ZrSn3Se8 (P-1, triclinic), Cr at the Sn position (site 1 of 2), 1/6 substitution by r2SCAN+rVV10 (remark: doubtful: the moment doesn't fit the electron count, so bands are partly filled on this k-mesh) → cell spin magnetic moment 2.623 μB, largest local spin magnetic moment μ_spin 2.966 μB
Cs2ZrCl6 (Fm-3m), neutral Zr interstitial, 36-atom cell by DD-PBE0 → cell spin magnetic moment 2 μB, largest local spin magnetic moment μ_spin 1.178 μB
AgSeF5 (Cc, monoclinic), O at the F position (site 5 of 5), 1/20 substitution by GGA-PBEsol (remark: doubtful) → cell spin magnetic moment 0.334 μB, largest local spin magnetic moment μ_spin 0.145 μB
Al7As6Sb (R3m, rhombohedral), neutral As vacancy (site 1 of 6), 42-atom simulation cell by GGA-PBEsol (remark: doubtful) → cell spin magnetic moment 0.375 μB, largest local spin magnetic moment μ_spin 0.021 μB
Sn3Ge12Si (P3m1), Al substituting for Sn (site 2 of 3), 1 in 9 by r²SCAN (remark: doubtful) → cell spin magnetic moment 0.321 μB, largest local spin magnetic moment μ_spin 0.029 μB
orthorhombic copper metagermanate, Cl at the O position (3-fold site), 1/24 substitution by mBEEF (remark: not the ground state) → cell spin magnetic moment 7 μB, largest local spin magnetic moment μ_spin 0.693 μB
KLi2SbSe4 (I-42m, tetragonal), Bi at the Se position, 1/16 substitution by GGA-PBEsol (remark: doubtful) → cell spin magnetic moment 0.333 μB, largest local spin magnetic moment μ_spin 0.086 μB
RaThN2 (P63/mmc, hexagonal), neutral Ra vacancy, 32-atom simulation cell by r²SCAN (remark: doubtful: the moment doesn't fit the electron count, so bands are partly filled on this k-mesh) → cell spin magnetic moment 1.899 μB, largest local spin magnetic moment μ_spin 0.158 μB
CsNiBr3 (P63/mmc), neutral H interstitial, 30-atom cell by r²SCAN → cell spin magnetic moment 11 μB, largest local spin magnetic moment μ_spin 1.552 μB
Ta2NbVN4 (P-6m2, hexagonal), Mn at the vanadium position, 1/4 substitution by r2SCAN+rVV10 (remark: doubtful: the moment doesn't fit the electron count, so bands are partly filled on this k-mesh) → cell spin magnetic moment 1.293 μB, largest local spin magnetic moment μ_spin 3.571 μB
CuIn4MnSe8 (R3m, rhombohedral), neutral In vacancy (4-fold site), 28-atom simulation cell by HSE12s → cell spin magnetic moment 5.003 μB, largest local spin magnetic moment μ_spin 4.238 μB
Pb7S2Se2Te3 (C2/m), neutral Li interstitial, 42-atom cell by r²SCAN (remark: doubtful) → cell spin magnetic moment 0.367 μB, largest local spin magnetic moment μ_spin 0.024 μB